Calculated properties

Task: estimate the HSE06 on r2SCAN+rVV10 geometries result for ZrO₂ with the antipolar Pbca structure (lattice-matched to the polar phase's (001) plane under +2% biaxial strain, in its own preferred orientation by energy) (remark: not checked against measurements).
Answer: relative energy with respect to the ferroelectric Pca2_1 film -8.9 meV per formula unit

Q: What does GGA-PBEsol give for Ce-doped orthorhombic Pbcn HfO₂ with 6.25% of cation sites doped (on a (001) polar-phase template at -2% epitaxial strain, in its own energetically favored orientation, one Hf₃₀Ce₂O₆₄ quasirandom configuration) (remark: not checked against measurements)?
A: The relative energy with respect to the ferroelectric Pca2_1 film is 30.1 meV per formula unit.

Task: estimate the DFT-LDA result for the non-polar Pbcn phase of HfO₂ (lattice-matched to the polar phase's (001) plane under -3% biaxial strain, in its own preferred orientation by energy) (remark: not checked against measurements).
Answer: relative energy with respect to the ferroelectric Pca2_1 film 53.5 meV per formula unit

Task: estimate the r2SCAN+rVV10 result for Si-substituted Pbca ZrO₂ (antipolar orthorhombic), Si/(all cations) = 6.25% (on a (001) polar-phase template at -3% epitaxial strain, in its own energetically favored orientation, one Zr₃₀Si₂O₆₄ quasirandom configuration) (remark: not checked against measurements).
Answer: relative energy with respect to the ferroelectric Pca2_1 film -21.4 meV per formula unit

Task: estimate the DFT-LDA result for antipolar orthorhombic (Pbca) HfO₂ doped with 3.12 cat.% Ba, charge-compensated by oxygen vacancies on 1.56% of the O sites (on a (001) polar-phase template at +3% epitaxial strain, in its own energetically favored orientation, one Hf₃₁BaO₆₃ quasirandom configuration) (remark: not checked against measurements).
Answer: relative energy with respect to the ferroelectric Pca2_1 film -44.0 meV per formula unit

Task: estimate the DFT-LDA result for P42/nmc tetragonal ZrO₂, Ba on 3.12% of cation sites, compensating O vacancies on 1.56% of O sites (on a (111) polar-phase template at +2% epitaxial strain, in its own energetically favored orientation, one Zr₃₁BaO₆₃ quasirandom configuration) (remark: the same calculation in r2SCAN+rVV10 missed its lab check; the tetragonal cell is distorted, and is tetragonal only on average).
Answer: relative energy with respect to the ferroelectric Pca2_1 film -2.2 meV per formula unit

Task: estimate the r2SCAN+rVV10 result for P42/nmc tetragonal ZrO₂, Ca on 3.12% of cation sites, compensating O vacancies on 1.56% of O sites (on a (001) polar-phase template at 0% epitaxial strain, in its own energetically favored orientation, one Zr₃₁CaO₆₃ quasirandom configuration) (remark: this method missed its lab check).
Answer: relative energy with respect to the ferroelectric Pca2_1 film 21.0 meV per formula unit

Task: estimate the r²SCAN result for Ti-substituted Hf₀.₅Zr₀.₅O₂ (monoclinic, P21/c) with a Ti cation fraction of 6.25% (on a (001) polar-phase template at +2% epitaxial strain, in its own energetically favored orientation, one Hf₁₅Zr₁₅Ti₂O₆₄ quasirandom configuration) (remark: not checked against measurements).
Answer: relative energy with respect to the ferroelectric Pca2_1 film -84.1 meV per formula unit